Simulation summary

With r2SCAN+rVV10, we obtain for one Al atom on a freestanding ML h-BN membrane with a tetra-vacancy (B site and its three nearest-neighbour sites empty) (as adsorbed) a net Bader charge of Al of 0.71 e, a Hirshfeld spin moment of Al of 0.20 μB, a net magnetic moment (spin) of 1 μB, a nearest-neighbor Al–N distance of 2.40 angstrom and a nearest-neighbor Al–B distance of 2.40 angstrom.
With r2SCAN+rVV10, we obtain for monoclinic (P21/c) HfO2 with Ba on 3.12% of the cation sites and compensating vacancies on 1.56% of the O sites (clamped to the polar phase's (111) plane at -2% biaxial strain, in its own lowest orientation, one quasi-random Hf31BaO63 cell) (remark: not checked against measurements; the monoclinic phase is strongly distorted) a shortest edge length of the pseudo-cubic unit cell of 5.050 angstrom, an intermediate pseudocubic lattice parameter of 5.136 angstrom and a largest pseudocubic lattice parameter of 5.348 angstrom.
With HSE06 (relaxed in HSE06), we obtain for N_O in amorphous In-Ga-Zn-O (In:Ga:Zn = 1:4:1) (O site, d(Ga–O) = 1.81, 1.93, 1.94 Å in the defect-free cell) (remark: a learned potential made the glass; not checked against measurements, and a related check on crystals missed; the RPA puts such levels lower in energy; one site in one model; includes a lasting rearrangement of the glass) a transition level (+1/-1) below Ec of 1.43 eV.
With r2SCAN meta-GGA, we obtain for an O atom (bonded to 2 In and 1 Ga; 2.80 Å from the defect) at interstitial H (charge -1; as a hydroxyl; nearest metals Ga at 2.3 Å, In at 2.7 Å, Ga at 2.9 Å, In at 2.9 Å and Ga at 2.9 Å) in amorphous In-Ga-Zn-O (In:Ga:Zn = 2:2:1) (remark: such values missed their lab check; a learned potential made the glass; metals trap two of the electrons, and in HSE06 such forms are almost never as stable as charge +1) an electric quadrupole coupling constant C_Q of the O-17 nucleus of 5.37 MHz and an EFG asymmetry parameter η of 0.61.
With r2SCAN meta-GGA, we obtain for a H–O defect pair (H_i–O_i) in ordered Hf0.5Zr0.5O2 (Pc, no. 7) (polar orthorhombic phase, Hf and Zr in alternate (001) planes, charge -3, C1 symmetry, local vibrational mode: the 2nd highest of 4) a harmonic vibrational frequency of 1238 cm-1, a harmonic wavenumber for a supercell of 96 lattice sites with single-k-point sampling of 1263 cm-1 and an ω_harm (defect H → D) of 899 cm-1.
With optB88-vdW//rev-vdW-DF2, we obtain for SiF2CH3 on Si-terminated RhSi(011) (MnP prototype, axes b < a < c) (remark: the same calculation in rev-vdW-DF2 missed its lab check) a ΔEf [CH4(g)/SiH4(g)/HF(g)/H2(g) reference] of -3.39 eV.
Calculations on the etch step (*O)3SiCl + HF(g) + HF(g) → (*O)3SiF + HCl(g) + HF(g) (HF replacing Cl, with a second HF as the proton's relay) on α-cristobalite SiO2(101) with 4.9 Cl per nm² (1.63 nm² cell) with r2SCAN+rVV10 yield a top of the slab's occupied states relative to vacuum at the end of the step, with any evolved gas removed of -8.61 eV, an E_LUMO of the reacted slab (E_vac = 0, any gas product removed) of -1.83 eV and a shift in the out-of-plane dipole per cell relative to the pre-step surface (positive toward vacuum, after reaction and loss of any volatile product) of -0.05 e Å.
With CCSD(T)//ωB97X-D3(BJ), we obtain for the gas-phase dissociative ionization e⁻ + SbCl2(OEt) → SbCl(OEt)⁺ + Cl + 2 e⁻ (remark: not checked against measurements) a thermodynamic threshold energy at 0 K of 11.03 eV.
Calculations on an inhibitor layer of (dimethylamino)trimethylsilane (bound by SiMe3(NMe2) + H* → SiC3H9* + C2H7N) on 2×1 reconstruction of Si(100) with one OH and one H coadsorbed on each dimer and OH at the same end of every dimer in a row (surface cell area 1.18 nm²) with optB88-vdW//r2SCAN+rVV10 (remark: r2SCAN+rVV10 missed its lab check on layers' densities and losses) yield a reaction energy per additional molecule on increasing the coverage from 0 to 0.8 nm⁻² of -1.02 eV, a reaction energy per additional molecule on increasing the coverage from 0.8 to 1.7 nm⁻² of -1.12 eV, a reaction energy per additional molecule on increasing the coverage from 1.7 to 2.5 nm⁻² of -0.83 eV and a reaction energy per additional molecule on increasing the coverage from 2.5 to 3.4 nm⁻² of -0.90 eV.
With PBE0-D3(BJ) on r2SCAN+rVV10 geometries, we obtain for the reaction Si-Si + HF → Si-F + H-Si of one molecule with one Si-Si bond in hydrogenated a-SiC containing 42 atom % H (Si40C44H60 supercell) (one bond selected for low TS energy, r = 2.4 Å, CN(attacked Si) = 3 C + 1 Si, CN(leaving Si) = 3 C + 1 Si, angles to the bond at the leaving atom 96°, 101° and 118°) (remark: the same calculation in r2SCAN+rVV10 missed its lab check on reaction energies; the glass is a bond-switching model) a reaction energy relative to the gas-phase molecule and the pristine glass (negative = exothermic) of -0.89 eV.
Calculations on an In atom (bonded to 6 O at 2.03 to 2.40 Å) in amorphous In-Ga-Zn-O (In:Ga:Zn = 2:1:1) (non-defective cell, melt-quench realization 4) with r2SCAN meta-GGA (remark: such values missed their lab check, which had only other elements; a learned potential made the glass) yield a ¹¹⁵In quadrupolar coupling constant C_Q of 304 MHz and an EFG asymmetry parameter η of 0.66.
Calculations on the reaction Si3H8* + I* → SiH3SiH2SiH2* + HI* on Sc/Si-terminated ScSi(010) (axes c < a < b) with RPBE//rev-vdW-DF2 (remark: the program warned about an electronic state; only an estimate, as no saddle converged) yield an Ea relative to separately adsorbed reactants of 2.55 eV.
With rev-vdW-DF2 with spin-orbit coupling, we obtain for parallel bilayer InSe with AbbA BccB stacking (with +1% biaxial strain applied, stacking notation starts at the bottom, capitals mark anions) (remark: not checked against measurements) a VB maximum position w.r.t. the vacuum above the slab (at 0.19 of the Γ→K segment) of -5.775 eV, a VBM weight on layer 1 from the bottom of 50 %, a VBM weight on layer 2 from the bottom of 50 %, a CBM at Γ vs. vacuum (top surface) of -4.992 eV, a layer-resolved CBM weight (layer 1, numbered bottom to top) of 48 % and a layer-resolved CBM weight (layer 2, numbered bottom to top) of 52 %.
Calculations on the gas-phase reaction MoF → Mo + F with a collision-limit estimate on ωB97M-V//PBE0-D3(BJ) (remark: not checked against measurements) yield a common logarithm of an upper bound on the high-pressure-limit rate constant in s⁻¹ at 200 °C of -37.3, a common logarithm of an upper bound on the high-pressure-limit rate constant in s⁻¹ at 300 °C of -28.2 and a common logarithm of an upper bound on the high-pressure-limit rate constant in s⁻¹ at 400 °C of -21.8.
Calculations on AlCl3 adsorbed on zinc-blende ZnS(110), with one H2S for each top Zn, a third of them split into SH and H (non-dissociative adsorption, θ = 0.82 nm⁻²) with r2SCAN+rVV10 yield a slab deformation energy of 0.28 eV, a deformation energy of the adsorbate of 0.52 eV, a ΔE_int of the deformed adsorbate and slab of -2.41 eV, a nonlocal correlation contribution to the adsorption energy (dispersion) of -0.30 eV, a zero-point vibrational energy difference upon adsorption of 0.02 eV and a highest harmonic ν̃ of the adsorbate of 567 cm-1.
With r2SCAN-D4//ωB97X-D3(BJ), we obtain for the gas-phase DI channel e⁻ + AlH2(OSiH3) → 2e⁻ + AlH(OSiH3)⁺ + H (remark: not checked against measurements) a thermodynamic threshold energy at 0 K of 10.57 eV.
Calculations on the P21/c monoclinic phase of ZrO2 with Mn dopants at 9.38% of cation sites and charge-neutralizing O vacancies at 4.69% of sites (zero pressure, one Zr29Mn3O61 SQS) with DFT-LDA (remark: not checked against measurements) yield a shortest edge length of the pseudo-cubic unit cell of 5.106 angstrom, an intermediate pseudocubic lattice parameter of 5.138 angstrom and a largest pseudocubic lattice parameter of 5.257 angstrom.
With RPBE//r2SCAN+rVV10, we obtain for the reaction Co(hfac)2* + 2 H* (on O) → Co vacancy holding 2 H + Co(hfac)2(g) at a top Co atom (originally bonded to 5 O) on bare CoO(100) (1.42 nm² cell) (remark: not checked against measurements; a structure isn't fully relaxed; another spin state is close in energy; crowded by its periodic images) an etch product desorption energy of -0.92 eV.
Calculations on a-Rh65C35 (rapidly cooled from the melt, vibrations excluded) with r2SCAN + Kubo-Greenwood on PBEsol geometries (remark: this method missed its lab check on glasses; some light atoms bonded to each other; a learned potential made the glass) yield a residual resistivity of 139 μΩ-cm.
With r2SCAN meta-GGA, we obtain for a Zn atom (bonded to 4 O; 3.42 Å from the defect) at an O vacancy holding one H (charge -1; as H on metal; the missing O was bonded to 2 Ga and 2 Zn; nearest metals Ga at 1.3 Å, Zn at 1.8 Å, Zn at 2.0 Å, Zn at 3.1 Å and Ga at 3.6 Å) in amorphous In-Ga-Zn-O (In:Ga:Zn = 1:3:6) (remark: not checked against measurements; a learned potential made the glass; metals trap two of the electrons, and in HSE06 such forms are almost never as stable as charge +1; includes a lasting rearrangement of the glass; without the cell's charged background, about 0.2 eV higher per unit of positive charge; with the core hole its sign may differ) a Zn 1s binding energy shift without final-state effects, relative to the Zn average in the defect-free film of -0.12 eV and an initial-state zinc 1s core-electron binding energy minus that of the same atom without the defect of -0.04 eV.
With scalar-relativistic LDA, we obtain for the Ga–Sb pair (neutral atoms, isolated) (ΔE = E_pair − ΣE_atom, lowest electronic state identified) (remark: not checked against measurements) a pair interaction energy at an interatomic distance of 0.7 Å of 744.9 eV, a pair interaction energy at an interatomic distance of 0.8 Å of 454.6 eV, a pair interaction energy at an interatomic distance of 0.9 Å of 275.9 eV, a pair interaction energy at an interatomic distance of 1 Å of 167.7 eV, a pair interaction energy at an interatomic distance of 1.1 Å of 103.3 eV and a pair interaction energy at an interatomic distance of 1.2 Å of 64.62 eV.
Calculations on Ru self-diffusion along the coincidence interface of Ru(0001) with Ta-terminated WC-type TaN(0001) (matched at 16:13 surface cells, rotated by 13.9°, TaN strained by 2.2% and 2.2%) with DFT (PBEsol) (remark: the same calculation in r2SCAN missed its lab check; an idealized interface) yield an activation energy Q for diffusion parallel to [2-1-10], incl. any defect formation of 4.03 eV, an activation energy Q for diffusion parallel to [01-10], incl. any defect formation of 4.03 eV and an activation energy difference relative to bulk diffusion, along the easiest direction of -1.54 eV.
With r2SCAN+rVV10, we obtain for the reaction Si-O + HCl → Si-Cl + H-O of one molecule with one Si-O bond in porous methylated silica glass (SiCOH) containing two CH3 groups per three Si (modeled by Si27C18O45H54) (attack on Si bonded to 3 O and 1 C, cleaving one 1.64 Å bond to O that bridges 2 Si at 133°, site chosen for low TS energy) (remark: the glass is a bond-switching model) a ΔE_ZPE (free gas + empty glass → pre-reactive complex) of 0.05 eV and a zero-point vibrational energy correction to the reaction energy (isolated molecule and bare glass as reactants) of 0.12 eV.
Calculations on one impact of a neutral 75 eV Ar atom on bare monoclinic HfO2(-111) (incident along the normal, aimed at a point 0.1 Å from the highest Hf atom, on a line that passes 1.69 Å from O at the top and 0.10 Å from Hf 0.9 Å below the top, slab at 0 K, depths below the host's highest atom, negative above it) with r2SCAN molecular dynamics (remark: the pseudopotentials make the closest collision's repulsion too high; one trajectory, not a mean) yield a distance from the projectile to the nearest atom at 0.7 fs of 3.90 angstrom, a distance from the projectile to the nearest atom at 4.1 fs of 3.33 angstrom, a distance from the projectile to the nearest atom at 7.5 fs of 2.79 angstrom, a distance from the projectile to the nearest atom at 10.9 fs of 2.31 angstrom, a distance from the projectile to the nearest atom at 14.4 fs of 1.83 angstrom and a distance from the projectile to the nearest atom at 19.3 fs of 1.26 angstrom.
Calculations on the O–As pair (neutral atoms, isolated) (lowest-energy state found, zero impact parameter, as a function of c.m. collision energy) with scalar-relativistic Hartree-Fock (remark: not checked against measurements) yield an apsis of the collision at 1000 eV of 0.4044 angstrom and an apsis of the collision at 3000 eV of 0.2595 angstrom.
With BEEF-vdW on rescaled rev-vdW-DF2 geometries, we obtain for B adsorbed on Si-terminated CoSi2(111) (lowest-energy site at a coverage of 2.0 B/nm²) (remark: the same calculation in rev-vdW-DF2 missed its lab check on pure metals; the thin clean slab is slightly more stable with its upper planes slid) an adsorption energy of B relative to gas-phase BH3 − 3/2 H2 (negative = exothermic) of 0.06 eV.
With r2SCAN+rVV10, we obtain for adsorbed Si2H6 on the distorted bare c-TaN(100) surface (non-dissociative adsorption, θ = 0.65 nm⁻²) (remark: distant slab atoms move, so it may depend on the cell's size; the thin slab distorts; the surface is metastable, as it has a lower form; at best metastable, as a reacted form is lower in r2SCAN+rVV10; some Bader basins are ill defined) a Bader charge on the adsorbate (net, positive for electron loss) of 0.09 e.
Calculations on an O atom (bonded to 1 In, 2 Ga and 1 Zn; 2.59 Å from the defect) at interstitial H (charge -1; as a hydroxyl; nearest metals Ga at 2.4 Å, Ga at 2.5 Å, Ga at 2.7 Å, In at 2.8 Å and Ga at 2.9 Å) in amorphous InGaZnO4 with HSE06 on r2SCAN geometries (remark: such values missed their lab check; a learned potential made the glass; it may ionize in a larger cell; metals trap two of the electrons, and in HSE06 such forms are almost never as stable as charge +1) yield an electric quadrupole coupling constant C_Q of the O-17 nucleus of 2.41 MHz.
With LAK on r2SCAN geometries, we obtain for an O atom (bonded to 1 In and 2 Ga; 3.41 Å from the defect) at interstitial H (charge -1; as a hydroxyl; nearest metals Ga at 2.6 Å, Ga at 2.6 Å, In at 2.8 Å, Ga at 3.1 Å and Ga at 3.1 Å) in amorphous In-Ga-O with In:Ga = 1:5 (remark: such values missed their lab check; a learned potential made the glass; metals trap two of the electrons, and in HSE06 such forms are almost never as stable as charge +1) an electric quadrupole coupling constant C_Q of the O-17 nucleus of 4.59 MHz.
With r2SCAN meta-GGA, we obtain for C impurity at the Σ9 (221)[1-10] symmetric tilt grain boundary in body-centered cubic Mo (0.89 nm² per solute atom) (remark: not checked against measurements) a free-surface segregation energy, ΔE_seg^FS, relative to interstitial solute in bulk Mo, for the lowest-energy site on either fracture surface (negative = segregation favored) of -1.69 eV.
Calculations on the initial uptake of Hf(NO3)4 with no inhibitor on Mo native oxide (a-MoO3 model, OH density 4.1 nm⁻²) versus a-SiO2 (OH density 4.1 nm⁻²) (10 Pa precursor partial pressure) with transition-state theory on r2SCAN+rVV10 (no better than guessing on published processes) (remark: this method missed its lab check on sticking probabilities; first steps on ideal surfaces, not a film's selectivity; one patch of a glass that a learned potential made; the slab has a lower form; this approach missed its lab check on selectivity) yield a log₁₀ of the uptake-rate ratio of oxidized Mo to SiO2 at 250 °C of 2.6 and a log₁₀ of the uptake-rate ratio of oxidized Mo to SiO2 at 350 °C of 2.8.
Calculations on butanal adsorbed on AlN(0001) with 3/4 ML NH2 and 1/4 ML NH3 on the top-layer Al atoms (10 Pa gas pressure, 1.00 nm² cell) with transition-state theory on r2SCAN+rVV10 (remark: not checked against measurements; a lower, reacted state exists; the polar slab has an unscreened field) yield a base-10 logarithm of the equilibrium fractional coverage of the intact adsorbate at 250 °C, without reactions of -8.2.